Simulation summary

Within GGA-PBEsol, NaGaSTe in Cc is found to have a mean electron effective mass of 0.23 m_e.

ordered Ba$_{0.5}$Sr$_{0.5}$In$_{2}$O$_{4}$ in P$\bar{3}$1m was studied in GGA-PBEsol, where its mean electron effective mass equals 0.26 m_e.

ordered K$_{0.5}$Na$_{0.5}$MgAs in P4mm was studied in r²SCAN, where its mean electron effective mass equals 0.17 m_e.

I4BrF3 in Imm2 was studied in r²SCAN+D3(BJ), where its mean electron effective mass equals 0.65 m_e.

CuPS$_{4}$ in P$\bar{1}$ was studied in r²SCAN+D4 (remark: doubtful), where its mean electron effective mass equals 1.53 m_e.

Within GGA-PBEsol, SnGe2STe2 in P3m1 is found to have a mean electron effective mass of 0.17 m_e.

Ba2BiNbO6 in C2/m was studied in r²SCAN, where its mean electron effective mass equals 0.53 m_e.

ordered PbS$_{0.8}$Se$_{0.2}$ in C2/m was studied in r²SCAN (remark: doubtful), where its mean electron effective mass equals 0.17 m_e.

ordered ScTa$_{0.5}$Nb$_{0.5}$O$_{4}$ in C2 was studied in vdW-DF-cx, where its mean electron effective mass equals 2.32 m_e.

Within optB86b-vdW, BaZn3O4 in Cmmm (remark: doubtful: the gap is so narrow that the bands may be inverted) is found to have a mean electron effective mass of 0.32 m_e.

Within optB88-vdW, CaSc$_{2}$Se$_{4}$ in I422 is found to have a mean electron effective mass of 1.06 m_e.

Within r²SCAN, Fr2AsIBr4 in I4mm is found to have a mean electron effective mass of 0.94 m_e.

Within GGA-PBEsol, Cs$_{3}$F$_{2}$Cl in P$\bar{3}$m1 is found to have a mean electron effective mass of 0.40 m_e.

Within DFT-LDA, HgSnCl$_{6}$ in R$\bar{3}$ is found to have a mean electron effective mass of 0.33 m_e.

Within DFT-LDA, YCuOS in R$\bar{3}$m (remark: doubtful) is found to have a mean electron effective mass of 0.34 m_e.

RbKCaPbO$_{4}$ in P2/m was studied in r²SCAN+rVV10, where its mean electron effective mass equals 0.37 m_e.

Within GGA-PBEsol, ordered CsLiCdSe$_{1.5}$S$_{0.5}$ in C2 is found to have a mean electron effective mass of 0.20 m_e.

In2SSe2 in R-3m was studied in r²SCAN+D3(BJ), where its mean electron effective mass equals 0.25 m_e.

Ti$_{3}$GeN$_{4}$O$_{2}$ in P1 was studied in r²SCAN+D3(BJ) (remark: doubtful), where its mean electron effective mass equals 2.47 m_e.

Within DFT-LDA, YSc$_{3}$In$_{2}$N$_{6}$ in P3m1 is found to have a mean electron effective mass of 0.32 m_e.

Within PBEsol+D3(BJ), Al$_{7}$P$_{2}$As$_{3}$Sb$_{2}$ in R3m (remark: doubtful: the gap is so narrow that the bands may be inverted) is found to have a mean electron effective mass of 0.33 m_e.

Within r²SCAN, MgBi$_{2}$ZrO$_{6}$ in R$\bar{3}$ is found to have a mean electron effective mass of 0.50 m_e.

ordered CdBeSe$_{0.5}$Te$_{1.5}$ in P3m1 was studied in r²SCAN, where its mean electron effective mass equals 0.18 m_e.

CaPdO$_{3}$ in P6$_{3}$22 was studied in SCAN+rVV10 (remark: doubtful), where its mean electron effective mass equals 2.00 m_e.

Within r²SCAN+D4, AgLaTe2 in R-3m is found to have a mean electron effective mass of 0.61 m_e.

Within GGA-PBEsol, MgPbF$_{6}$ in Fm$\bar{3}$m is found to have a mean electron effective mass of 0.60 m_e.

PbMg$_{2}$S$_{2}$Se in Cmc2$_{1}$ was studied in r²SCAN, where its mean electron effective mass equals 0.48 m_e.

Within r²SCAN+rVV10, Sr2Mg4BiSb3 in Amm2 (remark: doubtful) is found to have a mean electron effective mass of 0.31 m_e.

PbTi2SnO6 in Amm2 was studied in r²SCAN (remark: doubtful), where its mean electron effective mass equals 1.32 m_e.

Within HSE, YLuCu$_{2}$Te$_{4}$ in P2/m is found to have a mean electron effective mass of 0.33 m_e.

SiTeS$_{4}$ in P2/m was studied in r²SCAN+D3(BJ), where its mean electron effective mass equals 0.26 m_e.

KNa$_{2}$MgH$_{5}$ in Immm was studied in TASK, where its mean electron effective mass equals 0.61 m_e.